DFT results

Within r²SCAN, a (201)-oriented HfZr5N3 surface (space group Cmmm, orthorhombic) is found to have a surface energy σ of 2.1 J m⁻². a (311)-oriented Sc2TiIr5B2 surface (space group P4/mbm, tetragonal) (different surface termination) was studied in PBEsol, where its surface energy σ equals 2.5 J m⁻². Within r2SCAN+rVV10, the (10-1) surface of TiSe3 (space group P21/m) is found to have a surface energy σ of 0.3 J m⁻². a (102)-oriented L10 PtZn surface (space group P4/mmm, tetragonal) was studied in r²SCAN, where its surface energy σ equals 1.7 J m⁻². a (041)-oriented Ba3Zn3Ga2 surface (space group Cmcm, orthorhombic) was studied in r²SCAN, where its surface energy σ equals 0.4 J m⁻². a (107)-oriented Ca4Mg3 surface (space group I4/mmm, tetragonal) was studied in r²SCAN, where its surface energy σ equals 0.6 J m⁻². a (10-10)-oriented Nb2W3Mo4 surface (space group P-3m1, trigonal) was studied in r²SCAN, where its surface energy σ equals 3.3 J m⁻². The (221) surface of Nb6RuZn (space group Pm-3) was studied in r²SCAN, where its surface energy σ equals 2.6 J m⁻². Within r²SCAN, the (151) surface of Ta2Be3 (space group Cmcm) is found to have a surface energy σ of 3.2 J m⁻². The (101) surface of UCoGe (space group Pnma) was studied in r²SCAN, where its surface energy σ equals 1.3 J m⁻². a (0001)-oriented aluminium monosulfide surface (space group R3m, rhombohedral) was studied in r2SCAN+D4, where its surface energy σ equals 0.1 J m⁻². a (010)-oriented Ba4BiS2 surface (space group Cmcm, orthorhombic) was studied in r2SCAN+rVV10, where its surface energy σ equals 0.6 J m⁻².